amorphous InGaZnO4 surface bearing 6.9 OH groups per nm², tetrakis(dimethylamido)hafnium adsorbed on a full inhibitor layer of aniline (bound by aniline + OH* → C6H6N* + H2O; 4.3 per nm²), less one molecule per cell,, 1.16 nm² supercell, gas pressure 10 Pa by transition-state theory on r²SCAN+rVV10 (remark: not checked against measurements; one patch of a glass that a learned potential made; the slab has a lower form; with estimated vibrations) → common logarithm of the fraction of sites occupied by the intact molecule at equilibrium at 250 °C, disregarding reactions -7.3